KZnRhF6 (Imma) by r2SCAN with spin–orbit coupling → valence-band spin splitting 0.00 meV, linear-in-k valence-band spin-splitting parameter 0.00 eV Å, conduction-band spin splitting Δc 0.00 meV, SOC-induced spin-splitting parameter α (conduction band) 0.00 eV Å
C13H9N5O2 (P-1) by r2SCAN with spin–orbit coupling → valence-band spin splitting 0.00 meV, linear-in-k valence-band spin-splitting parameter 0.00 eV Å, conduction-band spin splitting Δc 0.00 meV, SOC-induced spin-splitting parameter α (conduction band) 0.00 eV Å
PdF2 (#14) by r2SCAN with spin–orbit coupling → valence-band spin splitting 0.00 meV, linear-in-k valence-band spin-splitting parameter 0.00 eV Å, conduction-band spin splitting Δc 0.00 meV, SOC-induced spin-splitting parameter α (conduction band) 0.00 eV Å
Sr2CaSbN (#123) by r2SCAN with spin–orbit coupling → valence-band spin splitting 0.00 meV, linear-in-k valence-band spin-splitting parameter 0.00 eV Å, conduction-band spin splitting Δc 0.00 meV, SOC-induced spin-splitting parameter α (conduction band) 0.00 eV Å